First-principles data

- ordered Sn0.5Ge0.5Te0.125S0.125Se0.75 (Pm): SCAN0 calculated band gap 1.03 eV
- Ni2Se3 (R-3c), (10-11) surface, 10.0 Å film: HISS calculated band gap 0.00 eV
- ordered Hf0.875Zr0.125Si (Cm): MS-PBEl calculated band gap 0.00 eV
- MgPtSn (P-62m): r²SCAN calculated band gap 0.00 eV